{"formula": "Th3N3BrF2", "sg": "R-3m, no. 166", "xc": "r2SCAN+rVV10", "volume per atom [Å^3/atom]": 18.4}
{"formula": "Ti6InGa", "sg": "Pmma, no. 51", "xc": "r²SCAN", "volume per atom [Å^3/atom]": 17.2}
{"formula": "KTlIn6Ga4O16", "sg": "P2/m, no. 10", "xc": "r²SCAN", "volume per atom [Å^3/atom]": 12.5}
{"formula": "Cs3Ni2Se4", "sg": "P21/m", "xc": "r²SCAN", "volume per atom [Å^3/atom]": 33.7}
{"formula": "Ni9Rh2O12", "sg": "C2/m", "xc": "r2SCAN+U", "volume per atom [Å^3/atom]": 9.7}
{"formula": "ThSiS4", "sg": "I41/amd, no. 141", "xc": "r²SCAN", "volume per atom [Å^3/atom]": 24.9}
{"formula": "W2MoAu2Si5", "sg": "Pmmn", "xc": "r²SCAN", "volume per atom [Å^3/atom]": 14.4}
{"formula": "LuBiMg2O6", "sg": "R3, no. 146", "xc": "r²SCAN", "volume per atom [Å^3/atom]": 12.1}
{"formula": "BeGeAs2", "sg": "I-42d, no. 122", "xc": "r²SCAN", "volume per atom [Å^3/atom]": 19.8}
{"formula": "Sc2Hf3B2C4", "sg": "R-3m, no. 166", "xc": "r²SCAN", "volume per atom [Å^3/atom]": 11.9}
{"formula": "Ni7Ga2O10", "sg": "Cm, no. 8", "xc": "r2SCAN+U", "volume per atom [Å^3/atom]": 9.6}
{"formula": "Y3Ni25", "sg": "P-3m1, no. 164", "xc": "r²SCAN", "volume per atom [Å^3/atom]": 12.4}